We ran rev-vdW-DF2 on N(SiH3)3 on a clean Pd(111) surface (coverage 0.95 per nm², reacted: split into Si3NH6 (on Pd) and 3 × H (on Pd), 3 Si-H bonds opened) (remark: the same calculation in r2SCAN+rVV10 missed its lab check) and found that its reactive adsorption energy relative to the gas-phase molecule (negative = exothermic) is -5.49 eV. When NH2/β-Si3N4(0001) with 6.0 nm⁻² Si–H and 6.0 nm⁻² NH (coverage 0.67 per nm², reacted: its N on 1 Si, H came loose from the slab, and in the surface 1 Si-H bond opened) is calculated with rev-vdW-DF2//r2SCAN+rVV10 (remark: not checked against measurements; other products may be lower), the reactive adsorption energy relative to the gas-phase molecule (negative = exothermic) is -0.94 eV. We ran rev-vdW-DF2//r2SCAN+rVV10 on SiH3(NiPr2) adsorbed on a bare Cu2O(111) slab (coverage 0.81 per nm², reacted: split into SiC6H16N (on Cu and O) and H (on Cu), 1 Si-H bond opened) (remark: not checked against measurements; other products may be lower) and found that its reactive adsorption energy relative to the gas-phase molecule (negative = exothermic) is -2.15 eV. We ran ωB97M-V//r2SCAN+rVV10 on ClF3 adsorbed on amorphous HfO2 with 6.7 F per nm² (coverage 0.84 per nm², reacted: split into F2Cl (on Hf) and F (on Hf), 1 Cl-F bond opened) (remark: not checked against measurements; one small patch, and a learned potential made the glass; the surface is metastable, as it has a lower form; other products may be lower) and found that its reactive adsorption energy relative to the gas-phase molecule (negative = exothermic) is -3.07 eV. When WCl5 adsorbed on the hydroxylated bixbyite Y2O3 (111) surface (3.1 bridging OH nm⁻²) (coverage 0.52 per nm², reacted: split into WCl4 (on O and Y) and Cl (on Y), 1 W-Cl bond opened) is calculated with rev-vdW-DF2//r2SCAN+rVV10 (remark: not checked against measurements; other products may be lower), the reactive adsorption energy relative to the gas-phase molecule (negative = exothermic) is -4.35 eV. We ran ωB97M-V//r2SCAN+rVV10 on AlEt3 adsorbed on bare AlN(10-10) (coverage 1.08 per nm², reacted: split into AlC4H10 (on Al and N) and C2H5 (on Al), 1 Al-C bond opened) (remark: not checked against measurements; counts from the monomer, though the vapour can be largely dimers; other products may be lower) and found that its reactive adsorption energy relative to the gas-phase molecule (negative = exothermic) is -4.15 eV. We ran r2SCAN+rVV10 on Si0.5Ge0.5(100)-(2×1) with Cl-capped dimers (one Cl per dimer atom) and adsorbed N2O (coverage 0.82 per nm², reacted: split into N2 (unbound) and O (on Si), 1 N-O bond opened) (remark: not checked against measurements; one random arrangement of the alloy; other products may be lower) and found that its reactive adsorption energy relative to the gas-phase molecule (negative = exothermic) is -4.22 eV. When MoF6 adsorbed on hydroxylated wurtzite ZnO(10-10), with 3.0 terminal OH, 3.0 bridging OH and 3.0 H2O per nm² (coverage 0.75 per nm², reacted: MoOF6 (with O from the surface, on Zn)) is calculated with r2SCAN+rVV10 (remark: not checked against measurements; other products may be lower), the reactive adsorption energy relative to the gas-phase molecule (negative = exothermic) is -2.39 eV. We ran rev-vdW-DF2//r2SCAN+rVV10 on SiH2I2 on Ge(100)(2×1) with a single OH and a single H on each dimer, the OH groups aligned on one side of the row (coverage 0.78 per nm², reacted: split into SiO2H3I (with H2O2 from the surface, unbound), H (on Ge) and I (on Ge), 1 Si-H and 1 I-Si bonds opened) (remark: not checked against measurements; other products may be lower) and found that its reactive adsorption energy relative to the gas-phase molecule (negative = exothermic) is -2.58 eV. When WF6 adsorbed on bare amorphous Al2O3 (coverage 0.90 per nm², reacted: split into WF5 (on Al and O) and F (on Al), 1 W-F bond opened) is calculated with HSE06-D3//r2SCAN+rVV10 (remark: not checked against measurements; one small patch, and a learned potential made the glass; other products may be lower), the reactive adsorption energy relative to the gas-phase molecule (negative = exothermic) is -3.21 eV. We ran r2SCAN+rVV10 on C2H6 on the clean Ti-terminated TiN(111) surface (coverage 1.08 per nm², reacted: split into C2H2 (on Ti) and 4 × H (on Ti), 4 C-H bonds opened) (remark: this method missed its lab check; the slab's magnetism is unchecked; the slab's magnetism is probably much exaggerated; other products may be lower) and found that its reactive adsorption energy relative to the gas-phase molecule (negative = exothermic) is -5.44 eV. When SiMe3(NHSiMe3) adsorbed on bare GaN(10-10) (coverage 0.55 per nm², reacted: split into Si2C5H16N (on Ga and N) and CH3 (on Ga), 1 Si-C bond opened) is calculated with HSE06-D3//r2SCAN+rVV10 (remark: not checked against measurements; other products may be lower), the reactive adsorption energy relative to the gas-phase molecule (negative = exothermic) is -3.85 eV.